RPBE//rev-vdW-DF2 predicts that the reaction C2H5* + O* → CH3CH* + OH* on Mo(111) (remark: not checked against measurements) has a ΔE_r (each adsorbed species calculated separately) of 0.33 eV.

r²SCAN+rVV10 gives the reaction Ru(tmm)(CO)3 → Ru(tmm)(CO)2* + CO* (Ru(tmm)(CO)3 = tricarbonyl(trimethylenemethane)ruthenium) at a full inhibitor layer of iodoethane (bound by EtI → C2H4* + I* + ½ H2; 2.5 per nm²) on clean (0001) surface of ruthenium (1.57 nm² surface unit cell) (remark: not checked against measurements; the inhibitors move aside, over an unknown barrier) a ΔE, separated reactants → adsorbed products of -1.34 eV.